Simulation summary

formula & space group & case & theory & remark & energy of substitution [eV] \\
\hline
As2 In6 N1 P3 & Pm & Pb substituting for In (Pb(In)) (site 2 of 6), substituted fraction x = 1/12 & SCAN+rVV10 & doubtful: it includes the strain energy of another functional's geometry & 1.2 \\
Br2 Cl1 Cs4 H1 & P2/m & I substituting for Cl (I(Cl)), substituted fraction x = 1/4 & r2SCAN & - & 0.9 \\
Bi1 La3 O7 & Cmcm & Ca substituting for La (Ca(La)) (7-fold site), substituted fraction x = 1/12 & r2SCAN & - & 3.7 \\
LiNbO3-type zinc metastannate & - & Sc substituting for Zn (Sc(Zn)), substituted fraction x = 1/8 & PBEsol & - & -4.3 \\
Ir1 Pt2 Ti1 & P4/mmm & Au substituting for Pt (Au(Pt)), substituted fraction x = 1/16 & TM & doubtful: it includes the strain energy of another functional's geometry & 1.1 \\
Al1 As6 Ga2 In3 & P2 & Cd substituting for In (Cd(In)) (site 2 of 2), substituted fraction x = 1/6 & PET-OMAD-S (machine-learned potential) & - & 0.6 \\
Ca1 Mg1 Sb1 & I4/mmm & Hf substituting for Ca (Hf(Ca)), substituted fraction x = 1/18 & LDA & doubtful: it includes the strain energy of another functional's geometry & 1.8 \\
C2 Hf2 N3 Ti3 & C2 & O substituting for C (O(C)) (next to 2 Hf and 4 Ti), substituted fraction x = 1/10 & PBEsol & - & -3.5 \\